DFT results

At the TASK level, an O vacancy with added S near the interface of amorphous HfO2 on amorphous SiO2 (1.2 Å into the amorphous HfO2 from interface 1) (remark: one site in one model; a metastable level in HSE06; the defect moves or rebonds away from this site; includes a wider rearrangement of the stack; the same calculation in HSE06 missed its lab check) shows a Fermi level above the amorphous HfO₂ VBM at which charge states +4 and +3 have equal formation energy of 2.33 eV.

At the DFT-r2SCAN level, oxygen vacancy (V_O) close to the interface between amorphous HfO₂ and amorphous Al₂O₃ (within non-crystalline Al₂O₃, 5.0 Å from interface no. 1) (remark: one site in one model; includes a wider rearrangement of the stack; a lower state of another sort isn't counted; an unsure charge correction; a lower structure may be missing; the same calculation in HSE06 missed its lab check) shows a Fermi level above the amorphous HfO₂ VBM at which charge states +2 and 0 have equal formation energy of 2.75 eV.